1. Ba2Ag2BiAs (No. 187), superlattice with a 1 + 1 repeat: r²SCAN N(E) within ~0.4 eV of EF 0.065 states/eV per atom
2. MnCoPt3Ni3 (Pmmm), 2 + 2 superlattice: GGA-PBE N(E) within ~0.4 eV of EF 1.124 states/eV per atom, spin polarization near EF -29.88 %, largest single-site spin moment (m_max) 3.404 Bohr magnetons
3. IrPd (No. 123), superlattice with a 1 + 1 repeat: vdW-DF N(E) within ~0.4 eV of EF 1.472 states/eV per atom, Drude ħω_p (rms average over x, y and z) 7.129 eV, ab-plane unscreened plasma frequency 7.263 eV, ωp ∥ c 6.853 eV, bulk resistivity × MFP, directional mean 5.228 10⁻¹⁶ Ω m², in-plane ρλ product 5.257 10⁻¹⁶ Ω m²
4. Hf3Zr3C2N2 (No. 155), superlattice with a 1 + 1 repeat: revPBE N(E) within ~0.4 eV of EF 0.576 states/eV per atom